the gas-phase dissociation GeCl(OMe) → GeCl + OCH3
functional: B2GP-PLYP-D3(BJ)//ωB97X-D3(BJ)
remark: not checked against measurements
energy required to break the bond at T = 0 K: 3.98 eV

the gas-phase dissociation iPrOH → OiPr + H, parent molecule: isopropanol
functional: PBE0-D3(BJ)//ωB97X-D3(BJ)
remark: not checked against measurements
energy required to break the bond at T = 0 K: 4.27 eV

cleavage of the HfCl3(AsH3)–Cl bond in gas-phase HfCl4(AsH3)
functional: r2SCAN-D4//ωB97X-D3(BJ)
remark: not checked against measurements
energy required to break the bond at T = 0 K: 5.10 eV

cleavage of the ZrH2–H bond in gas-phase ZrH3
functional: ωB97M-V//ωB97X-D3(BJ)
remark: not checked against measurements
energy required to break the bond at T = 0 K: 3.12 eV